DFT results

ferropseudobrookite (Ti₂FeO₅); r2SCAN meta-GGA; magnetic moment: 0.00 μB/atom
BaSr2RhO5 (space group Immm); r2SCAN meta-GGA; magnetic moment: 0.00 μB/atom
CdBa₂Sb₂ (space group Cmc2₁); r2SCAN+rVV10; magnetic moment: 0.00 μB/atom
Sr2Mg2Ga15 (space group R-3m); r2SCAN meta-GGA; magnetic moment: 0.00 μB/atom